{"formula": "pyrite-type FeTe2", "sg": "Pa-3", "case": "(001) surface, 12.4 Å film", "xc": "r²SCAN", "conduction band minimum below the vacuum level [eV]": 4.44}
{"formula": "orthorhombic calcium lanthanum silver telluride (CaLaAgTe3)", "sg": "Cmcm, orthorhombic", "xc": "LAK", "remark": "doubtful: it includes the strain energy of another functional's geometry", "enthalpy of formation [eV atom⁻¹]": -1.29}
{"formula": "triclinic In7GaSe4S4", "sg": "P1, triclinic", "case": "antimony on the selenium site (site 1 of 4), on 1 of 8 sublattice sites", "xc": "r²SCAN+D3(BJ)", "calculated energy gap between occupied and unoccupied states [eV]": 0.000}
{"formula": "A15 Nb3Rh", "case": "lead on the rhodium site, on 1 of 8 sublattice sites", "xc": "HSE06", "density of states within about 0.4 eV of the Fermi energy [states/eV per atom]": 0.654}
{"formula": "Pd7Sn", "sg": "Fm-3m", "case": "Al substituting for Sn, 1 in 4", "xc": "r²SCAN", "ΔE_sub [eV]": -0.48}
{"formula": "(010) monoclinic Cd5S2Se2Te surface", "sg": "Cm, monoclinic", "case": "8.6 Å thin film", "xc": "r²SCAN", "conduction band minimum below the vacuum level [eV]": 4.08}
{"formula": "strontium silver gallium silicide (SrAg2GaSi)", "case": "(100) thin film, ca. 9 Å thick, in the ordered crystal's own setting", "xc": "TM", "workfunction [eV]": 3.51}
{"formula": "tetragonal palladium indium selenide (Pd5InSe)", "sg": "P4/mmm, tetragonal", "case": "bromine on the selenium site, on 1 of 4 sublattice sites", "xc": "HSE06", "remark": "doubtful: it includes the strain energy of another functional's geometry", "ΔE_sub [eV]": 1.84}
{"formula": "Hf6CuGa2", "sg": "P-62m", "case": "neutral Ga vacancy, 27-atom cell", "xc": "r²SCAN-L", "density of states within about 0.4 eV of the Fermi energy [states/eV per atom]": 0.935}
{"formula": "rhombohedral AuAg12Sn6 intermetallic", "sg": "R-3, rhombohedral", "case": "neutral oxygen interstitial defect, pure-element reservoirs, 38-atom supercell", "xc": "SevenNet-l3i5 (machine-learned potential)", "energy of formation [eV]": -0.15}
{"formula": "trigonal niobium molybdenum nitride (NbMo3N4)", "sg": "P3m1, trigonal", "case": "tungsten on the niobium site (site 1 of 2), dopant: W, 16.7%", "xc": "r²SCAN", "a-axis lattice constant [Å]": 2.864, "c lattice constant [Å]": 22.88, "mean dopant-site bond length (CN = 6) [Å]": 2.148, "change in cell volume per atom [%]": -0.323}
{"formula": "orthorhombic NbPt2 intermetallic", "sg": "Immm, orthorhombic", "xc": "r²SCAN", "density of states within about 0.2 eV of the Fermi energy [states/eV per atom]": 0.528, "mean carrier speed at the Fermi energy [10⁵ m/s]": 6.404}
{"formula": "tetragonal cesium sodium selenide (CsNaSe)", "sg": "P4/nmm, tetragonal", "case": "neutral sodium vacancy, 24-atom supercell", "xc": "MS0", "net spin magnetization integrated over the cell [Bohr magnetons]": 0.999, "largest single-site spin moment (m_max) [Bohr magnetons]": 0.133}
{"formula": "monoclinic scandium zirconium carbide (Sc2Zr3C4)", "sg": "C2/m, monoclinic", "case": "niobium on the zirconium site (6-fold site), on 1 of 9 sublattice sites", "xc": "r²SCAN+SOC", "ΔE_sub [eV]": 0.18}
{"formula": "InAlNSb", "sg": "P3m1", "xc": "PET-OMAD-S (machine-learned potential)", "V/N [Å³/atom]": 21.4}
{"formula": "tetragonal Ti5Ni3 intermetallic", "sg": "P4/mmm, tetragonal", "case": "(110) surface plane, 4.2 Å thin film", "xc": "HISS", "calculated energy gap [eV]": 0.00}
{"formula": "hexagonal CoCu2 intermetallic", "sg": "P-6m2, hexagonal", "case": "(11-20) surface plane, 7.4 Å thin film", "xc": "HSEsol", "workfunction [eV]": 4.38}
{"formula": "Pb4Cd2Sn2AsTe7", "sg": "Cm", "case": "far pair", "xc": "HSE06", "remark": "doubtful: it includes the strain energy of another functional's geometry", "defect–defect interaction energy (negative if attractive) [eV]": -0.024}
{"formula": "β-arsenic tritelluride", "sg": "R-3m, rhombohedral", "case": "tantalum on the arsenic site, on 1 of 14 sublattice sites", "xc": "HISS", "calculated largest energy gap near the Fermi level [eV]": 0.340, "calculated energy gap between occupied and unoccupied states [eV]": 0.000, "net spin magnetization integrated over the cell [Bohr magnetons]": 2, "largest single-site spin moment (m_max) [Bohr magnetons]": 1.050, "experiment": "undoped As2Te3 (amorphous): optical gap 0.83 eV (300 K, liquid quenched)"}
{"formula": "NbSn2", "sg": "I4/mcm", "case": "(101) surface, 10.8 Å film", "xc": "LDA", "calculated energy gap [eV]": 0.00, "experiment": "bulk NbSn2 (Fddd): band gap 0 eV (a metal, no gap)"}
{"formula": "cubic YRuGa3 intermetallic", "sg": "Pm-3m, cubic", "case": "lead on the gallium site (14-fold site), on 1 of 18 sublattice sites", "xc": "MACE-MPA-0 (machine-learned potential)", "ΔE_sub [eV]": 0.36}
{"formula": "monoclinic tungsten molybdenum selenide (W2Mo3Se10)", "sg": "Cm, monoclinic", "case": "two-dimensional crystal, 2 layers thick", "xc": "HSE06+D3(BJ)", "remark": "doubtful", "conduction band minimum below the vacuum level [eV]": 3.71}
{"formula": "hexagonal scandium sulfide (Sc8S)", "sg": "P-62m, hexagonal", "xc": "PBEsol", "density of states within about 0.4 eV of the Fermi energy [states/eV per atom]": 1.208}
{"formula": "tetragonal LaTa2Ru3 intermetallic", "sg": "P4/mmm, tetragonal", "case": "neutral ruthenium self-interstitial, 24-atom supercell", "xc": "r²SCAN", "density of states within about 0.4 eV of the Fermi energy [states/eV per atom]": 0.587}